Calculated properties

crystal, system, theory, remark, electron-impact total ionization cross section (TICS) at 12 eV [Å²], electron-impact total ionization cross section (TICS) at 15 eV [Å²], electron-impact total ionization cross section (TICS) at 20 eV [Å²], electron-impact total ionization cross section (TICS) at 30 eV [Å²], electron-impact total ionization cross section (TICS) at 50 eV [Å²], electron-impact total ionization cross section (TICS) at 70 eV [Å²]
gaseous 2-C4F8, name: (E)-octafluoro-2-butene, binary-encounter-Bethe (BEB) theory on G0W0 levels//ωB97X-D3(BJ), not checked against measurements, 0.0214, 0.237, 1.61, 5.94, 11.2, 13.6
gaseous MoMeCl5, name: pentachloro(methyl)molybdenum, binary-encounter-Bethe (BEB) theory on G0W0 levels//ωB97X-D3(BJ), not checked against measurements, 0.719, 3.99, 10.4, 18.6, 24.8, 25.8
gaseous c-C3H6, name: cyclopropane, binary-encounter-Bethe (BEB) theory on G0W0 levels//ωB97X-D3(BJ), not checked against measurements, 0.197, 1.05, 2.80, 5.63, 7.89, 8.34
gaseous Si(vinyl)Cl3, name: trichloro(vinyl)silane, binary-encounter-Bethe (BEB) theory on G0W0 levels//ωB97X-D3(BJ), not checked against measurements, 0.146, 2.11, 6.37, 12.3, 16.9, 17.7
gaseous PtOCl, name: chlorooxoplatinum, binary-encounter-Bethe (BEB) theory on G0W0 levels//ωB97X-D3(BJ), not checked against measurements; a ground state's spin is unsure; spin-contaminated, 0.229, 1.40, 3.78, 7.02, 9.78, 10.5
gaseous SnH3(OSiMe3), name: trihydrido(trimethylsiloxo)tin, binary-encounter-Bethe (BEB) theory on G0W0 levels//ωB97X-D3(BJ), not checked against measurements, 0.454, 2.58, 7.42, 14.0, 18.9, 19.7
gaseous HfCl3I, name: trichloroiodohafnium, binary-encounter-Bethe (BEB) theory on G0W0 levels//ωB97X-D3(BJ), not checked against measurements, 0.540, 3.41, 8.44, 14.5, 18.7, 19.1
gaseous EtPO3H2, name: ethylphosphonic acid, binary-encounter-Bethe (BEB) theory on G0W0 levels//ωB97X-D3(BJ), not checked against measurements, 0.112, 1.07, 3.83, 8.34, 12.5, 13.8